DFT results

According to PBEsol, a neutral Au vacancy in AuAg2In (space group P-3m1) (36-atom cell, from the pure elements) has a formation energy of 0.98 eV. According to LDA, InClBr2 (space group P1) has a calculated band gap of 2.59 eV. According to PBEsol, a neutral K vacancy (site 2 of 2) in K3CoN6O12 (space group Fm-3) (44-atom cell, from the pure elements) has a formation energy of 4.72 eV. According to r2SCAN, the (10-10) facet of V2Ti (space group P6_3/mmc) (thickness t = 4.3 Å) has a surface energy of 2.20 J/m2.